DFT results

DFT-PBEsol run on MgAg3B (space group P6_3/mmc) finished: bulk modulus = 110 GPa
DFT-PBEsol run on ZrVP (space group P-62m) finished: bulk modulus = 181 GPa
DFT-PBEsol run on TaNb2Ge6 (space group C222) finished: bulk modulus = 161 GPa
DFT-PBEsol run on Cd6HfO8 (space group Fm-3m) finished: bulk modulus = 126 GPa
PET-OMAD-S (machine-learned potential) run on GaAl5N5As (space group R3) finished: bulk modulus = 156 GPa
PET-OMat-S (machine-learned potential) run on AgHg2InS4 (space group Cm) finished: bulk modulus = 48 GPa
DFT-PBEsol run on HfZrGa2 (space group Amm2) finished: bulk modulus = 129 GPa
DFT-PBEsol run on ScV5 (space group Cmmm) finished: bulk modulus = 142 GPa
PET-MAD-S 1.6 (machine-learned potential) run on BaSrGa2 (space group P4/mmm) finished: bulk modulus = 32 GPa
SevenNet-l3i5 (machine-learned potential) run on BeZnB (space group F-43m) finished: bulk modulus = 136 GPa
MACE-MPA-0 (machine-learned potential) run on Y2TeH4 (space group R-3m) finished: bulk modulus = 75 GPa
PET-MAD-S 1.6 (machine-learned potential) run on Rb2Ca2AsSb (space group P4mm) finished: bulk modulus = 21 GPa
PET-OMat-S (machine-learned potential) run on RbLiSe (space group P4/nmm), at the lattice parameters of KLiSe finished: bulk modulus = 31 GPa
SOGGA run on Li2RbPS4 (space group I-42m) finished: bulk modulus = 31 GPa
PET-OMat-S (machine-learned potential) run on Cd4MgBeSe5Te (space group Cm) finished: bulk modulus = 45 GPa
DFT-PBEsol run on ZrSi2O6 (space group P-31m) finished: bulk modulus = 257 GPa
DFT-PBEsol run on In3AsO4 (space group P6_3) finished: bulk modulus = 15 GPa
DFT-PBEsol run on KGaC2O6 (space group R-3) finished: bulk modulus = 62 GPa
PET-OMat-S (machine-learned potential) run on HfScSi (space group Ima2) finished: bulk modulus = 101 GPa
DFT-PBEsol run on VCo3Zn2 (space group P4/mmm) finished: bulk modulus = 205 GPa
SevenNet-0 (machine-learned potential) run on Na2CdOTe (space group P4/mmm) finished: bulk modulus = 49 GPa
DFT-r2SCAN run on Gd4P3Sb (space group Cmmm) finished: bulk modulus = 78 GPa
DFT (LDA) run on Ca2AsI (space group R-3m) finished: bulk modulus = 38 GPa
MACE-MPA-0 (machine-learned potential) run on Ag2HgGeS4 (space group I-4) finished: bulk modulus = 50 GPa
PET-OMAD-S (machine-learned potential) run on SrPd2SnP (space group I4mm) finished: bulk modulus = 85 GPa
DFT-HSE06 run on BaLaTe2 (space group R-3m) finished: bulk modulus = 43 GPa
PET-OMAD-S (machine-learned potential) run on In3PAsSb (space group Cm) finished: bulk modulus = 52 GPa
MACE-MPA-0 (machine-learned potential) run on Au2GaSb (space group R3m) finished: bulk modulus = 70 GPa
MACE-MPA-0 (machine-learned potential) run on LaAuCuGa (space group R3m) finished: bulk modulus = 72 GPa
PET-OMat-S (machine-learned potential) run on CdHg3ZnSe5 (space group R3m) finished: bulk modulus = 43 GPa
MACE-MPA-0 (machine-learned potential) run on WPtCu (space group P4/nmm) finished: bulk modulus = 198 GPa
DFT-PBEsol run on Cs2SrCaCl6 (space group Fm-3m) finished: bulk modulus = 25 GPa